Compound	Space group	System	Method	Remark	Result
a-Si3N4 surface (4.3 NH2 nm⁻², 4.3 NH nm⁻²)	-	loss peak (mostly the symmetric N-H stretch of weakly hydrogen-bonded NH2 bonded to Si) in the infrared difference spectrum (after less before, reacting groups only, field normal to the surface, 20 cm-1 line width) of the step N-H* + SiMe3(NMe2) → N-SiMe3* + HNMe2, in-plane cell area of 1.2 nm²	r2SCAN+rVV10	not checked against measurements; one small patch, and a learned potential made the glass; the product may have lower forms	loss of infrared intensity per cell, expressed as that of a single line of equal height 2.2 km/mol
B1 magnesia	-	nitrogen atom occupying an oxygen lattice site paired with a lithium atom occupying a magnesium lattice site, charge -1, spin 1/2, about C4v symmetry, nucleus: N with 5 Mg at 2.10 to 2.14 Å and 1 Li at 2.23 Å, part of the defect and with the most spin	r2SCAN on HSE06 geometries	-	¹⁴N quadrupole coupling constant e²qQ/h 6.90 MHz; ∫(ρ↑ − ρ↓) dV over the atom's Voronoi cell 0.788 electrons
anatase (titania)	-	yttrium atom occupying a titanium lattice site	DFT-HSE06	a charge may not be stable; a further charge may be stable; not checked against measurements	max. stable charge state q 2 e
grain-boundary La in bcc Mo, S3 (111)[1-10] symmetric tilt boundary	-	energetically preferred site, 0.69 nm² of boundary area per solute atom	DFT-r2SCAN	-	nearest Mo neighbour distance from the La solute 2.72 Å; Bader charge of the La solute 0.75 e; atomic volume of the La solute (Voronoi) 19.4 Å^3
vapor-phase conversion of WH2Cl3 and BH3 into WH3Cl2 and BH2Cl by exchange of ligands	-	-	ωB97X-D3(BJ)	-	separation between the B and H atoms of the second reactant's reacting bond 1.20 Å; MBO of the reacting B–H bond in reactant 2 0.98; Hirshfeld charge of the boron atom in the second reactant 0.18 e
HfC	Fm-3m	dissolved Mo, rich limits set by the pure elements or spontaneous vacancies, ignoring other compounds	RPBE on r2SCAN geometries	not checked against measurements	equilibrium Ea for interstitial diffusion from the ground-state site, Hf-rich 8.92 eV; equilibrium Ea for interstitial diffusion from the ground-state site, C-rich 10.04 eV
substitutional Pd at a site 5.4 Å below the Cu(100) surface	-	-	r2SCAN+rVV10 on rescaled rev-vdW-DF2 geometries	the same calculation in rev-vdW-DF2 missed its lab check on pure metals	substitution energy of Pd for Cu relative to bulk Pd and bulk Cu -0.37 eV
adlayer of MeCp on Al-terminated D023-ZrAl3(110)	-	in-plane cell area 1.47 nm²	RPBE//rev-vdW-DF2	not checked against measurements	ΔEf per adsorbate at 0.7 nm^-2 vs. CH4(g) and H2(g), mean 6.81 eV; ΔEf per adsorbate at 1.4 nm^-2 vs. CH4(g) and H2(g), mean 6.90 eV; ΔEf per adsorbate at 2.0 nm^-2 vs. CH4(g) and H2(g), mean 6.96 eV; ΔEf per adsorbate at 2.7 nm^-2 vs. CH4(g) and H2(g), mean 7.18 eV; ΔEf per adsorbate at 4.1 nm^-2 vs. CH4(g) and H2(g), mean 7.53 eV; ΔEf per adsorbate at 4.8 nm^-2 vs. CH4(g) and H2(g), mean 8.09 eV
amorphous InGaZnO4 capped with amorphous Al2O3	-	O vacancy with added S (charge 0; 5.3 Å into the amorphous Al2O3 from the interface; nearest its centre are S at 0.0 Å, Al at 2.2 Å and Al at 2.3 Å) in a stack	PBEsol on HSE06 geometries	atoms' shifts narrowly missed their lab check; one small model of the interface	defect-induced initial-state Al 2p CLS of a single atom at 3.3 Å from the centre of the defect 0.21 eV; defect-induced chemical shift of the oxygen 1s binding energy (initial state, one atom, lower-valued of 2 environments at 3.3 Å from the defect centre) 0.03 eV; defect-induced O 1s core-level binding energy shift (initial-state approximation, single atom at 3.3 Å from the defect centre, higher-valued of 2 groups there) 0.12 eV
cubic Y2O3	Ia-3	Bi on Y's site, charge -1, spin 1/2, on the Y site with 6 O at a mean 2.28 Å, about C3 symmetry, nucleus: Y with 6 O at 2.19 to 2.38 Å, 3.56 Å from the atom with the most spin, mean of 3 alike	PBEsol on HSE06 geometries	this charge is never the stable one; the isotropic part lacks core polarization	⁸⁹Y isotropic hyperfine coupling constant 0.52 MHz; ⁸⁹Y uniaxial hyperfine constant (A∥ − a_iso)/2 -0.37 MHz
single silver adatom at the B-type step edge, with its triangular microfacet, on osmium (0001)	-	-	RPBE	-	ΔE(terrace → step foot) -0.230 eV
amorphous In-Ga-Zn-O (In:Ga:Zn = 3:1:1)	-	O atom (bonded to 3 In and 1 Ga; 3.02 Å from the defect) at an O vacancy holding one H (charge +1; as H on metal; the missing O was bonded to 3 In and 1 Zn; nearest metals In at 2.1 Å, In at 2.2 Å, Zn at 2.6 Å, In at 2.7 Å and Zn at 2.9 Å)	DFT-r2SCAN	such values missed their lab check; a learned potential made the glass; the sign means little, as η is near 1	¹⁷O quadrupole coupling C_Q (eQV_zz/h) -1.09 MHz; quadrupolar asymmetry parameter ηQ 0.93
Al3GaP4	P-43m, No. 215	ruthenium atom occupying a gallium lattice site, alloy with ordered site occupancies	DFT-HSE06	-	Ru–P nearest-neighbour bond length for charge -2 2.35 Å; Δr(Ru) from the lattice site, q = -2 0.00 Å
TaN/o-Hf0.5Zr0.5O2/TaN stack in short circuit ((001)-oriented Pca2_1 film, Ta-terminated (111) electrodes)	-	t = 8 cation planes, cation-ordered alloy, rock-salt TaN strained to lattice-match the film, sharp single-domain model, P measured from the cubic fluorite phase, 1/2 O vacancies per outermost cation at the top interface, P directed toward the top interface	r2SCAN+rVV10	not checked against measurements; an electrode reconstructed	P⊥(mid-film)/P⊥(bulk) 91 %
(101)-oriented alpha-cristobalite SiO2 with 4.9 Q3 Si-OH surface sites per nm²	-	band of the antisymmetric Si-O stretch of O bonded to two Si (one mode per cell) at the reacting site after the step O-H* + SiMe3(NC4H8) → O-SiMe2(NC4H8)* + CH4, in-plane cell area of 1.6 nm²	DFT-PBEsol	such values missed their lab check in r2SCAN+rVV10; the product may have lower forms	ν̃_harm 1089 1/cm
RhCl(PF3)2 adsorbed on Rh(211) precovered with 7.9 O per nm²	-	1.78 nm² cell	optB88-vdW//rev-vdW-DF2	the same calculation in rev-vdW-DF2 missed its lab check on clean surfaces; the surface itself rearranges; the layer rearranges into a higher form than its reference, and a lower one may exist; it may split as it lands	adsorption energy (negative values indicate binding) -2.69 eV
GaAlAs2 (space group P-4m2) with 6.25% of the As atoms replaced by S (1.4×10²¹ cm⁻³)	-	ordered alloy phase, periodic dopants in the neutral charge state, undoped r2SCAN lattice vectors, spin-orbit effects omitted	HSE06 on r2SCAN geometries	this method missed its lab check; the sampled k-points may miss some valleys	EF − EV 2.285 eV; shift of the absorption edge to higher energy 0.432 eV; conduction-electron optical mass m_opt 0.373 m_0; bare free-carrier plasmon energy 2.25 eV
amorphous InGa3Zn2O8 capped with amorphous HfO2	-	Ga atom (bonded to 3 O at 1.83 to 1.84 Å and 1 N at 1.87 Å; bonded to the added N; 6.8 Å into the amorphous InGa3Zn2O8 from the interface) at N on O's site with added H (charge 0; 4.9 Å into the amorphous InGa3Zn2O8 from the interface) in a stack	PBEsol ΔSCF on HSE06 geometries	atoms' shifts narrowly missed their lab check; one small model of the interface; includes a wider rearrangement of the stack	ΔBE (Ga 2p, same atom, with defect minus without) -0.61 eV; contribution of initial-state effects to the gallium 2p XPS shift compared with the same atom without the defect -0.41 eV; final-state (screening) contribution to the Ga 2p binding energy shift relative to the same atom in the defect-free structure -0.20 eV
γ-InSe (R3m) with P on 2% of the Se sites (3.4×10²⁰ cm⁻³)	-	bulk layered crystal, periodic array of neutral dopants, site beside 3 In (in its layer's lower half, along z), at the undoped r2SCAN+rVV10 lattice, site symmetry 3m, no spin-orbit coupling	LAK on r2SCAN+rVV10 geometries	not checked against measurements; another form is close in energy, and other methods may prefer it	Fermi level depth below the valence band maximum (undoped host, rigid-band approximation, same hole concentration) 0.237 eV; density of states at the Fermi energy for a rigid-band model of the pristine host with equal hole density 2.4e+21 per eV per cm³
amorphous In-Ga-Zn-O (In:Ga:Zn = 1:1:4)	-	Zn atom (bonded to 4 O and 1 H; to 4 O without the defect; 2.22 Å from the defect) at interstitial H (charge -1; as H on metal; nearest metals Zn at 1.8 Å, Ga at 1.8 Å, Zn at 2.2 Å, Zn at 2.5 Å and Zn at 2.7 Å)	DFT-r2SCAN	not checked against measurements; a learned potential made the glass; usually not the lowest form at this charge; without the cell's charged background, about 0.2 eV higher per unit of positive charge; with the core hole its sign may differ	initial-state Zn 1s binding energy relative to the average for zinc in the defect-free film -0.01 eV; defect-induced initial-state shift in the Zn 1s binding energy of the same atom 0.14 eV
α-tantalum metal	-	vacancy-assisted diffusion of substitutional rhenium on tantalum sites, path: the lowest for long-range travel	RPBE	the same calculation in PBEsol missed its lab check	hydrostatic component of the migration elastic dipole, saddle vs orientation-averaged minimum, positive for lattice expansion 1.6 eV
Al(acac)I2* on Al-terminated NiAl(100)	-	acac: acetylacetonate	rev-vdW-DF2	-	shortest bond between an Al atom of the adsorbate and an Al atom of the surface 2.65 Å; smallest bond length between C of the adsorbate and Al of the surface 2.10 Å; smallest bond length between O of the adsorbate and Al of the surface 1.81 Å; smallest bond length between I of the adsorbate and Al of the surface 2.89 Å; longest C-C bond length in the adsorbate 1.52 Å; d(Al–O) in the adsorbate 1.85 Å
aqueous cleavage of the Si-Si bond of Si(OH)3-SiH2PH2 (a cluster model of phosphorus-doped silicon) by HF	-	3 added explicit waters, c(etchant) = 1 mol/L, along the associative path	ωB97M-V/SMD//B3LYP-D4	this method missed its lab check	activation free energy at 25 °C (largest rise from the reactants or any earlier minimum) 76.0 kJ mol⁻¹; log10 of the Eyring rate constant per bond (s⁻¹) at 25 °C and 1 M etchant -0.5; log k2 (Eyring, per bond, k2 in M⁻¹ s⁻¹, 25 °C, infinite dilution) -0.5
SiHCl2–H bond-breaking step SiH2Cl2* → SiHCl2* + H* on Si-terminated CoSi2(111) with 3.4 acac nm⁻² preadsorbed	-	1.49 nm² cell, acac: acetylacetonate	rev-vdW-DF2	this method missed its lab check on clean surfaces' barriers; the layer has a lower arrangement that the search missed; the surface itself rearranges; counts from the reactant's rearranged layer; the top may be too high, as its layer is in a higher form than the reactant's; the clean surface's cell may differ in width; the clean surface's value is doubtful	transition-state destabilization relative to the clean surface, both energies referenced to the gas (positive = less stable) 0.79 eV
clean (111) surface of palladium	-	surface Pd atom (bonded to 9 Pd, and to Cl of the adsorbate; level with the adsorbate-free surface's top heavy atom; one of 4 alike) beside reacted SiCl4 (split into Cl3Si (on Pd) and Cl (on Pd)), areal coverage of 0.95 per square nanometer	r2SCAN ΔSCF on r2SCAN+rVV10 geometries	its lab check passed, but had no case like this; other products may be lower	Pd 3d5/2 BE (vs. EF, one-point calibration to experiment) 335.02 eV; binding energy offset of the palladium 3d5/2 photoemission peak from the substrate's own peak -0.07 eV; ΔBE_initial(Pd 3d5/2) vs. substrate peak -0.17 eV; final-state term of ΔEB(Pd 3d5/2) relative to the substrate peak 0.10 eV
titanium aluminide (TiAl)	P4/mmm, No. 123	CuAu-type (L1₀), relaxed shear in the (001)[100] slip system	DFT-r2SCAN	run without spin, though a magnetic state lies lower at the highest stress; past the first instability in r2SCAN	strain normal to the shear plane at 21% shear strain 6.6 %; strain normal to the shear plane at 22% shear strain 7.1 %; strain normal to the shear plane at 22.8% shear strain 7.5 %; strain normal to the shear plane at 23.6% shear strain 8.0 %
amorphous GeO2	-	one H2 molecule, at one cell's lowest site, centred 2.91 Å from the nearest atom of the undisturbed glass, closest contact H to O 2.69 Å	PBE0-D3(BJ) on r2SCAN+rVV10 geometries	not checked against measurements; a learned potential made the glass	incorporation energy E_inc (free-gas reference, negative means bound) -0.12 eV
the aqueous cleavage of the Si-O bond of SiF3-OSi(OSiH3)3 (a cluster model of SiO2) by water (helped by H3PO4)	-	3 further explicit waters, etchant at 1 mol/L, associative path	LC-ωPBE-D3(BJ)/SMD//B3LYP-D4	this method missed its lab check; the change with temperature is unreliable	log10 of the Eyring rate constant per bond (s⁻¹) at 80 °C and 1 M etchant 6.6; log10 of the Eyring rate constant per bond (s⁻¹) at 160 °C and 1 M etchant 5.7
wurtzite AlN	P63mc	Be on Al's site next to C on N's site, charge +1, spin 1/2, about Cs symmetry, nucleus: Al with 3 N at 1.85 to 1.91 Å and 1 C at 2.23 Å, 2.23 Å from the atom with the most spin, mean of 2 alike	PBEsol on HSE06 geometries	this charge is never the stable one; the isotropic part lacks core polarization	a_iso(²⁷Al) 58.4 MHz; ²⁷Al anisotropic hyperfine constant b (A∥ = a + 2b) 9.51 MHz
polar orthorhombic Hf0.5Zr0.5O2 (space group Pca2_1) with 6.25% of the cations replaced by Sc and 3.12% by W	-	fully relaxed, one Zr15Hf14Sc2WO64 SQS, uniform switching through the tetragonal P4_2/nmc structure	DFT-r2SCAN	the same calculation in r2SCAN+rVV10 missed its lab check; real films switch at far lower fields	Ec (intrinsic, max. path slope, forward) 12.1 MV/cm; intrinsic coercive field for backward switching, from the steepest slope of the energy path 12.2 MV/cm
SiH(NMe2)3 adsorbed on bare GaAs(110)	-	molecular adsorption, coverage 0.74 nm⁻²	HSE06-D3//r2SCAN+rVV10	the same calculation in r2SCAN+rVV10 missed its lab check	E_ads (negative for stable adsorption) -1.21 eV
bare diamond(100), with symmetric dimers (2×1)	-	surface C atom (bonded to 3 C, and to O of the adsorbate; 0.1 Å above the adsorbate-free surface's top heavy atom) beside reacted MeOH (split into CH3O (on C) and H (on C)), coverage 0.99 per nm²	r2SCAN ΔSCF on r2SCAN+rVV10 geometries	other products may be lower	C 1s BE (vs. E_vac of the adsorbate-free surface, one-point calibration to experiment) 291.98 eV; binding energy offset of the carbon 1s photoemission peak from the substrate's own peak 1.02 eV; ΔBE_initial(C 1s) vs. substrate peak 0.88 eV; final-state term of ΔEB(C 1s) relative to the substrate peak 0.14 eV